DFT results

InGaZnO4 with an amorphous structure, O atom (bonded to 2 Ga and 1 Zn; to 1 In, 1 Ga and 1 Zn without the defect; 3.59 Å from the defect) at an O vacancy (charge 0; the missing O was bonded to 1 In and 2 Ga; nearest metals Ga at 1.9 Å, In at 2.2 Å, Ga at 3.0 Å, In at 3.0 Å and Zn at 3.5 Å) | HSE06 on r2SCAN geometries (remark: such values missed their lab check; a learned potential made the glass; includes a lasting rearrangement of the glass) | electric quadrupole coupling constant C_Q of the O-17 nucleus: 5.55 MHz